Simulation summary

We ran r2SCAN+rVV10 on a surface Si atom (bonded to 3 Si, and to Cl of the adsorbate; 1.6 Å below the adsorbate-free surface's top heavy atom) beside reacted BCl3 (split into BCl2F (with F from the slab, with no bond to the surface) and Cl (on Si)) on F–Si(111) (one Si–F bond per top-layer atom) (surface coverage 0.87 nm⁻²) (remark: an idealized termination; other products may be lower) and found that its smallest bond length d(Si–Si) is 2.34 Å, its upper end of the Si–Si bond-length range is 2.35 Å and its length of the Si-Cl bond to the adsorbed species is 2.06 Å.